{"formula": "(11-20) InGaAl3As5 surface", "sg": "R3m, No. 160", "case": "thickness t = 4.1 Å", "xc": "MACE-MPA-0 (machine-learned potential)", "surface energy [J/m2]": 0.52}
{"formula": "(010) marcasite-type nickel diarsenide surface", "case": "thickness t = 14.4 Å", "xc": "GGA-PBE", "remark": "doubtful: it includes the strain energy of another functional's geometry", "surface energy [J/m2]": 0.93}
{"formula": "(110) B1 cesium iodide surface", "case": "thickness t = 16.7 Å", "xc": "r²SCAN", "remark": "doubtful: it includes the strain energy of another functional's geometry", "surface energy [J/m2]": 0.16}
{"formula": "(110) CrTiN2 surface", "sg": "P4/mmm, No. 123", "case": "thickness t = 8.3 Å", "xc": "GGA-PBEsol", "surface energy [J/m2]": 1.40}
{"formula": "(10-10) TiWGe surface", "sg": "P-62m, No. 189", "case": "thickness t = 6.1 Å", "xc": "PET-OMat-S (machine-learned potential)", "surface energy [J/m2]": 2.13}
{"formula": "(110) platinum surface", "sg": "Fm-3m, No. 225", "case": "thickness t = 5.6 Å", "xc": "GGA-PBE", "surface energy [J/m2]": 1.88, "lab value": "Pt (Fm-3m): mean surface energy = 2.28 J/m² (polycrystal)"}
{"formula": "(001) alpha-tungsten disilicide surface", "case": "thickness t = 11.7 Å", "xc": "GGA-PBE", "surface energy [J/m2]": 2.50}
{"formula": "CuSe2", "sg": "Pnnm", "case": "(110) surface, 7.9 Å film", "xc": "r²SCAN", "remark": "doubtful: it includes the strain energy of another functional's geometry", "surface energy [J/m2]": 0.51}
{"formula": "InGa2Al2P5", "sg": "R3m", "case": "(11-20) surface, 7.8 Å film", "xc": "GGA-PBEsol", "surface energy [J/m2]": 0.82}
{"formula": "(11-20) layered LCO surface", "case": "thickness t = 5.6 Å", "xc": "GGA-PBEsol", "surface energy [J/m2]": 2.28}
{"formula": "(110) CoNiAl2 surface", "sg": "P4/mmm, No. 123", "case": "thickness t = 6.1 Å", "xc": "MEAM (force field)", "surface energy [J/m2]": 1.49}
{"formula": "Si3Ge2C3", "sg": "Fmm2", "case": "(110) surface, 11.9 Å film", "xc": "PET-OMAD-S (machine-learned potential)", "surface energy [J/m2]": 1.68}